According to r²SCAN+rVV10, the reaction O-H* + HfCp2Cl2 → O-Hf(C5H5)2Cl* + HCl (HfCp2Cl2 = dichlorobis(cyclopentadienyl)hafnium) at a full inhibitor layer of bis(dimethylamino)dimethylsilane (bound by SiMe2(NMe2)2 + H* → SiC4H12N* + C2H7N; 2.1 per nm²), less one molecule per cell, on amorphous SiO<sub>2</sub> with 4.1 OH/nm² (surface cell area 1.45 nm²) (remark: one patch of a glass that a learned potential made; the reference layer relaxed to a lower form; the slab has a lower form) has a TS bond length of the reacting H–Cl pair of 1.72 Å, a TS bond length of the reacting Hf–O pair of 2.23 Å, a TS bond length of the reacting O–H pair of 1.06 Å and a TS bond length of the reacting Hf–Cl pair of 3.14 Å.
According to r²SCAN+rVV10, the reaction [C4H3N]H* + HfCl4 → [C4H3N]HfCl3* + HCl at a full inhibitor layer of pyrrole (bound by pyrrole → C4H4N* + ½ H2; 4.7 per nm²) on bare W(110) (1.48 nm² cell) has a TS bond length of the reacting H–Cl pair of 2.16 Å, a TS bond length of the reacting Hf–N pair of 2.25 Å, a TS bond length of the reacting N–H pair of 1.36 Å and a TS bond length of the reacting Hf–Cl pair of 2.49 Å.
At the r²SCAN+rVV10 level, the reaction O-H* + MoCl5 → O-MoCl4* + HCl at a full inhibitor layer of hexanethiol (bound by HexSH + OH* → C6H13S* + H2O; 4.5 per nm²), less one molecule per cell, on amorphous Al<sub>2</sub>O<sub>3</sub> with 7.2 OH/nm² (surface cell area 1.11 nm²) (remark: one patch of a glass that a learned potential made; the slab has a lower form) shows a TS bond length of the reacting H–Cl pair of 1.49 Å, a TS bond length of the reacting Mo–O pair of 1.91 Å, a TS bond length of the reacting O–H pair of 1.29 Å and a TS bond length of the reacting Mo–Cl pair of 2.66 Å.
At the r²SCAN+rVV10 level, the reaction O-H* + MoO2Cl2 → O-MoO2Cl* + HCl at a full inhibitor layer of ethanol (bound by EtOH + OH* → C2H5O* + H2O; 4.5 per nm²), less one molecule per cell, on hydroxylated monoclinic ZrO<sub>2</sub> (-111) surface with a bridging OH density of 4.5 nm⁻² (surface cell area 1.33 nm²) (remark: an unconfirmed saddle) shows a TS bond length of the reacting H–Cl pair of 2.20 Å, a TS bond length of the reacting Mo–O pair of 2.13 Å, a TS bond length of the reacting O–H pair of 0.98 Å and a TS bond length of the reacting Mo–Cl pair of 3.02 Å.
According to r²SCAN+rVV10, the reaction [C2H4S2]H* + MoO2Cl2 → [C2H4S2]MoO2Cl* + HCl at a full inhibitor layer of 1,2-ethanedithiol (bound by ethanedithiol + NH2* → C2H5S2* + NH3; 3.4 per nm²), less one molecule per cell, on amorphous Si<sub>3</sub>N<sub>4</sub> with surface densities of 4.3 NH<sub>2</sub> and 4.3 NH per nm² (surface cell area 1.16 nm²) (remark: one patch of a glass that a learned potential made; the reference layer relaxed to a lower form; the slab has a lower form) has a TS bond length of the reacting H–Cl pair of 1.46 Å, a TS bond length of the reacting Mo–S pair of 2.43 Å, a TS bond length of the reacting S–H pair of 1.75 Å and a TS bond length of the reacting Mo–Cl pair of 2.93 Å.
At the r²SCAN+rVV10 level, the reaction O-H* + MoCl5 → O-MoCl4* + HCl at a full inhibitor layer of trimethoxy(propyl)silane (bound by Si(nPr)(OMe)3 + H* → SiC5H13O2* + CH4O; 1.8 per nm²), less one molecule per cell, on TiN(111), with a full layer of O in the places of the next N, and H on one O in three (1.62 nm² cell) shows a TS bond length of the reacting H–Cl pair of 1.32 Å, a TS bond length of the reacting Mo–O pair of 2.60 Å, a TS bond length of the reacting O–H pair of 1.85 Å and a TS bond length of the reacting Mo–Cl pair of 2.62 Å.